r²SCAN+U predicts that orthorhombic CaFe$_{2}$O$_{4}$ (space group Pnma) has an rms displacement of Ca along the a axis at 298 K of 0.072 Å, an RMS atomic displacement (Ca, b axis, 298 K) of 0.064 Å, an rms thermal displacement of Ca atoms parallel to c at 298 K of 0.075 Å, an rms displacement of Fe along the a axis at 298 K of 0.065 Å, an RMS atomic displacement (Fe, b axis, 298 K) of 0.063 Å and an rms thermal displacement of Fe atoms parallel to c at 298 K of 0.062 Å.
DFT (r2SCAN) gives orthorhombic CaPdIn (space group Pnma) an rms displacement of In along the a axis at 298 K of 0.104 Å, an RMS atomic displacement (In, b axis, 298 K) of 0.101 Å and an rms thermal displacement of In atoms parallel to c at 298 K of 0.095 Å.